HNEtMe adsorbed on α-quartz SiO2(0001) with 9.7 geminal silanols per nm², coverage 0.70 per nm², reacted: C3H10N (with H from the surface, unbound) / rev-vdW-DF2//r2SCAN+rVV10 (remark: the same calculation in r2SCAN+rVV10 missed its lab check; other products may be lower) / reactive adsorption energy from the gas (negative if exothermic) -0.92 eV
SiCl2 adsorbed on Si(100)-(2×1), with one Cl on each dimer atom, coverage 0.85 per nm², reacted: SiCl3 (with Cl from the surface, on Si) / HSE06-D3//r2SCAN+rVV10 (remark: not checked against measurements; other products may be lower) / reactive adsorption energy from the gas (negative if exothermic) -1.75 eV